Ga2AlAs3 (Imm2), (010) facet, 18.3 Å film | revTPSS | calculated energy band gap 0.9 eV